Crystal & Space group & System & Theory & Remark & Result \\
\hline
HfZr2S5Se & P3m1 & As substituting for Se, 1 in 4 & PBE+D3(BJ) & doubtful: the moment doesn't fit the electron count, so bands are partly filled on this k-mesh & net spin moment of the cell 0.552 μB; largest spin moment on one atom 0.100 μB \\
Ga₂Al₂NP₃ & C2 & Ge replacing N, 1 out of 4 & PW91 & doubtful & net spin moment of the cell 0.003 μB; largest spin moment on one atom 0.000 μB \\
VSeO4 & P21/c & neutral Se vacancy, 48-atom cell & DFT (PBEsol) & - & net spin moment of the cell 4 μB; largest spin moment on one atom 0.574 μB \\
ZnI2 & - & Se substituting for I in a sheet, 1 in 24 & r2SCAN meta-GGA & - & net spin moment of the cell 1 μB; largest spin moment on one atom 0.418 μB \\
kyanite (Al₂SiO₅) & - & neutral Si vacancy (site 1 of 2), supercell size: 32 atoms & vdW-DF & - & net spin moment of the cell 4 μB; largest spin moment on one atom 0.904 μB \\
Cd₆S₃SeTe₂ & P3m1 & In replacing Cd (site 6 of 6), 1 out of 18 & revPBE & doubtful & net spin moment of the cell 0.438 μB; largest spin moment on one atom 0.081 μB \\
alpha-CsCl & Pm-3m & Se substituting for Cl, 1 in 16 & AM05 & - & net spin moment of the cell 1 μB; largest spin moment on one atom 0.482 μB \\
CuAu-ordered InAlAs2 & P-4m2 & neutral As interstitial, 32-atom cell & RPBE & doubtful & net spin moment of the cell 0.922 μB \\
InGaAlSb₃ (indium gallium aluminum antimonide) & P3m1 & neutral Sb vacancy (next to 1 Al and 3 In), supercell size: 24 atoms & DFT-LDA & doubtful & net spin moment of the cell 0.065 μB; largest spin moment on one atom 0.004 μB \\
antifluorite Li2Se & Fm-3m & I substituting for Se, 1 in 16 & HSE06 hybrid DFT & doubtful & net spin moment of the cell 0.000 μB; largest spin moment on one atom 0.000 μB \\
SnGeO4 & Cmmm & V substituting for Sn, 1 in 4 & PBEsol+U & - & net spin moment of the cell 1.001 μB; largest spin moment on one atom 1.023 μB \\
HfZrSi₂O₈ & I-4m2 & neutral Si vacancy (site 1 of 2), supercell size: 36 atoms & DFT (PBE) & - & net spin moment of the cell 4 μB; largest spin moment on one atom 0.904 μB \\
HfSnO₄ (hafnium tin oxide) & Cm & neutral Sn vacancy (site 2 of 2), supercell size: 36 atoms & r2SCAN meta-GGA & doubtful & net spin moment of the cell 2 μB; largest spin moment on one atom 0.681 μB \\
Ti₄Co₇Ge₆ (titanium cobalt germanide) & Im-3m & Au replacing Co (4-fold site), Au doping level: 7.14% & DFT-LDA & - & net spin moment of the cell 0.002 μB; largest spin moment on one atom 0.004 μB \\
wurtzite ZnS & P63mc & Fe substituting for Zn, 12.5% Fe & DFT (PBEsol) & - & net spin moment of the cell 4 μB; largest spin moment on one atom 3.427 μB \\
Li₄PH & C2/c & C replacing P, 1 out of 4 & SCAN & - & net spin moment of the cell 1 μB; largest spin moment on one atom 0.229 μB \\
Ga₄NPAs₂ & I-4 & O replacing N, 1 out of 4 & DFT (PBEsol) & doubtful & net spin moment of the cell 0.327 μB; largest spin moment on one atom 0.018 μB \\
HfZr₂Se₆ (hafnium zirconium selenide) & P-3m1 & neutral Hf vacancy, supercell size: 36 atoms & DFT-LDA & doubtful & net spin moment of the cell 0.008 μB \\
ordered MgS₀.₅Se₀.₅ & R3m & neutral Mg vacancy (next to 1 S and 3 Se), supercell size: 32 atoms & r2SCAN meta-GGA & - & net spin moment of the cell 2 μB; largest spin moment on one atom 0.384 μB \\
Cd₄SSe₂Te & P3m1 & neutral Cd vacancy (next to 3 S and 1 Se), supercell size: 32 atoms & DFT-LDA & doubtful & net spin moment of the cell 0.185 μB; largest spin moment on one atom 0.050 μB \\
RbAlSiO₄ & P6₃ & neutral Si vacancy, supercell size: 42 atoms & DFT (PBE) & - & net spin moment of the cell 4 μB; largest spin moment on one atom 0.712 μB \\
Na3PaF8 & I4/mmm & neutral F vacancy, 24-atom cell & r2SCAN meta-GGA & - & net spin moment of the cell 1 μB; largest spin moment on one atom 0.542 μB \\
kieserite-type MgH₂SeO₅ & - & neutral Mg-on-Se antisite defect, supercell size: 36 atoms & r2SCAN meta-GGA & - & net spin moment of the cell 4 μB; largest spin moment on one atom 0.754 μB \\
LiCl & Immm & Se substituting for Cl, under +1.6% of biaxial strain in the (110) plane, 1 in 16 & r²SCAN+D4 & - & net spin moment of the cell 1 μB; largest spin moment on one atom 0.488 μB \\